hybrid DFT (HSE06) predicts that a neutral Mo vacancy (site 1 of 2) in Mo2V2S3Te5 (No. 156) (36-site supercell) has a density of states within about 0.4 eV of the Fermi level of 0.274 states/eV per atom, a spin polarisation near the Fermi level of -10.68 %, a net spin moment of the cell of 6.641 μB and a largest spin moment on one atom of 1.619 μB.
DFT (LDA) predicts that a (001)-oriented slab of BaCaSn (around 10 angstroms thick, outermost barium swapped out for palladium) has a work function of 3.61 eV.
BLYP predicts that MgPd2Ga (No. 225) has a density of states within about 0.2 eV of the Fermi level of 0.379 states/eV per atom and a mean Fermi velocity of 9.037 10⁵ m/s.
HSE12 gives Sn substituting for Pb in Pb2TiNbO6 (No. 123) (1/8 substitution) a density of states within about 0.4 eV of the Fermi level of 0.224 states/eV per atom.
DFT-PBEsol gives Sc4IrPd3 (P4/mmm) a density of states within about 0.4 eV of the Fermi level of 0.671 states/eV per atom.
hybrid DFT (HSE06) gives a neutral C interstitial in VW3N4 (No. 25) (32-site supercell) a density of states within about 0.4 eV of the Fermi level of 0.332 states/eV per atom.
hybrid DFT (HSE06) predicts that a Ti4InC2P(11-20) slab (No. 187) (slab thickness = 4.7 Å) has a computed band gap of 0.00 eV.
DFT (r2SCAN) predicts that Y4ScSe7 (No. 8) has a density of states within about 0.4 eV of the Fermi level of 0.220 states/eV per atom.